Simulation summary

* amorphous InGaZnO4 of low density (5.53 g/cm³), Zn atom (neighbours O at 1.92, 1.99, 2.02 and 2.22 Å; nearest metal In at 2.95 Å), defect-free, quenched sample 2: r2SCAN ΔSCF (remark: not checked against measurements; a learned potential made the glass) core-level Zn 2p binding-energy shift (relative to its element's mean in the defect-free film) 0.00 eV